Compound	Space group	Method	Result
Pr$_{3}$CBr$_{5}$	P$\bar{1}$, triclinic	r2SCAN+rVV10 shifted to the HSE06 gap	long-wavelength refractive index 2.58; electronic contribution to the dielectric constant 6.64; n(589 nm) 2.71; Δn(λ → ∞) 0.181; optical birefringence at 589 nm 1.770; direct absorption onset at α = 1 μm⁻¹ 1.09 eV
copper niobate (CuNb$_{2}$O$_{6}$)	C2/m, monoclinic	r2SCAN shifted to the HSE06 gap	long-wavelength refractive index 2.09; electronic contribution to the dielectric constant 4.35; n(589 nm) 2.13; Δn(λ → ∞) 0.158; optical birefringence at 589 nm 0.168; Abbe's number 32
C$_{16}$H$_{14}$N$_{4}$NiO$_{6}$S$_{4}$	P$\bar{1}$, triclinic	r2SCAN+rVV10 shifted to the HSE06 gap	long-wavelength refractive index 1.96; electronic contribution to the dielectric constant 3.85; n(589 nm) 2.13; Δn(λ → ∞) 0.657; optical birefringence at 589 nm 0.911; direct absorption onset at α = 1 μm⁻¹ 2.42 eV
Sr$_{2}$NpN$_{3}$	Cmc2$_{1}$, orthorhombic	r2SCAN shifted to the HSE06 gap	long-wavelength refractive index 2.51; electronic contribution to the dielectric constant 6.29; n(589 nm) 2.92; Δn(λ → ∞) 0.263; optical birefringence at 589 nm 0.659; direct absorption onset at α = 1 μm⁻¹ 2.04 eV
calcium hexafluorotitanate (CaTiF$_{6}$)	R$\bar{3}$, rhombohedral	r2SCAN shifted to the HSE06 gap	long-wavelength refractive index 1.46; electronic contribution to the dielectric constant 2.12; n(589 nm) 1.47; Δn(λ → ∞) 0.001; optical birefringence at 589 nm 0.001; Abbe's number 52
zirconium pentatelluride (ZrTe$_{5}$)	Cm, monoclinic	r2SCAN+rVV10 shifted to the HSE06 gap	long-wavelength refractive index 4.74; electronic contribution to the dielectric constant 22.4; n(589 nm) 3.67; Δn(λ → ∞) 2.402; optical birefringence at 589 nm 0.121; direct absorption onset at α = 1 μm⁻¹ 0.94 eV
AgMgPdF$_{6}$	C2/c, monoclinic	r2SCAN shifted to the HSE06 gap	long-wavelength refractive index 1.97; electronic contribution to the dielectric constant 3.89; n(589 nm) 1.98; Δn(λ → ∞) 0.246; optical birefringence at 589 nm 0.586; direct absorption onset at α = 1 μm⁻¹ 1.74 eV
ScSbS$_{3}$	P2$_{1}$/m, monoclinic	r2SCAN+rVV10 shifted to the HSE06 gap	long-wavelength refractive index 2.92; electronic contribution to the dielectric constant 8.50; n(589 nm) 3.33; Δn(λ → ∞) 0.355; optical birefringence at 589 nm 0.534; direct absorption onset at α = 1 μm⁻¹ 2.04 eV
ScCrF$_{5}$	P2$_{1}$/c, monoclinic	r2SCAN+U shifted to the HSE06 gap	long-wavelength refractive index 1.48; electronic contribution to the dielectric constant 2.18; n(589 nm) 1.49; Δn(λ → ∞) 0.022; optical birefringence at 589 nm 0.024; Abbe's number 57
NaTl2ScCl6	P21/c	r2SCAN+rVV10 shifted to the HSE06 gap	long-wavelength refractive index 1.90; electronic contribution to the dielectric constant 3.60; n(589 nm) 1.94; Δn(λ → ∞) 0.007; optical birefringence at 589 nm 0.008; Abbe's number 28
Cm$_{2}$SBr$_{4}$	C2/c, monoclinic	r2SCAN+rVV10 shifted to the HSE06 gap	long-wavelength refractive index 2.20; electronic contribution to the dielectric constant 4.84; n(589 nm) 2.27; Δn(λ → ∞) 0.053; optical birefringence at 589 nm 0.060; Abbe's number 23
Ba$_{2}$AlOsO$_{6}$	Fm$\bar{3}$m, cubic	r2SCAN shifted to the HSE06 gap	long-wavelength refractive index 2.30; electronic contribution to the dielectric constant 5.27; n(589 nm) 2.50; direct absorption onset at α = 1 μm⁻¹ 2.67 eV; calculated absorption threshold measured from the band-gap energy 0.79 eV; direct absorption onset at α = 10 μm⁻¹ 2.75 eV
TiP4O12	C2/c	r2SCAN shifted to the HSE06 gap	long-wavelength refractive index 1.73; electronic contribution to the dielectric constant 2.99; n(589 nm) 1.76; Δn(λ → ∞) 0.106; optical birefringence at 589 nm 0.128; Abbe's number 27
RbCeTe$_{2}$	R$\bar{3}$m, rhombohedral	r2SCAN+rVV10 shifted to the HSE06 gap	long-wavelength refractive index 2.26; electronic contribution to the dielectric constant 5.09; n(589 nm) 2.39; Δn(λ → ∞) 0.124; optical birefringence at 589 nm 0.169; direct absorption onset at α = 1 μm⁻¹ 3.18 eV
C$_{15}$H$_{13}$IN$_{2}$OS	P$\bar{1}$, triclinic	r2SCAN+rVV10 shifted to the HSE06 gap	long-wavelength refractive index 1.89; electronic contribution to the dielectric constant 3.58; n(589 nm) 1.97; Δn(λ → ∞) 0.447; optical birefringence at 589 nm 0.520; Abbe's number 14
Li$_{2}$AgRuCl$_{8}$	P2/m, monoclinic	r2SCAN shifted to the HSE06 gap	long-wavelength refractive index 2.80; electronic contribution to the dielectric constant 7.85; Δn(λ → ∞) 1.159; optical birefringence at 589 nm 2.270; direct absorption onset at α = 1 μm⁻¹ 1.37 eV; calculated absorption threshold measured from the band-gap energy 0.20 eV